DFT results

InGaZnO₄ (amorphous), Ga atom (bonded to 4 O; to 5 O without the defect; 3.92 Å from the defect) at interstitial H (charge +1; as a hydroxyl; nearest metals Zn at 2.2 Å, Zn at 2.4 Å, In at 2.5 Å, Ga at 2.7 Å and Ga at 2.8 Å)
functional: LAK on r2SCAN geometries
remark: such values missed their lab check; a learned potential made the glass; the sign means little, as η is near 1
⁷¹Ga quadrupole coupling C_Q (eQV_zz/h): -11.1 MHz

Ga₂O₃ (amorphous), Ga atom (bonded to 5 O; 3.97 Å from the defect) at an O vacancy holding two H (charge 0; as two H on metals; the missing O was bonded to 4 Ga; nearest metals Ga at 1.8 Å, Ga at 2.1 Å, Ga at 2.2 Å, Ga at 2.3 Å and Ga at 3.2 Å)
functional: HSE06 on r2SCAN geometries
remark: such values missed their lab check; a learned potential made the glass
⁷¹Ga quadrupole coupling C_Q (eQV_zz/h): 15.4 MHz